Simulation summary

[DFT (PBE)] ZnCd4MgO6 [Cm]: mixing enthalpy with respect to C2/m Mg5ZnO6 and C2/m Cd5ZnO6 = 26.02 meV atom⁻¹
[DFT (PBE)] ZnCd3Mg2O6 [C2/m]: mixing enthalpy with respect to C2/m Mg5ZnO6 and C2/m Cd5ZnO6 = 30.36 meV atom⁻¹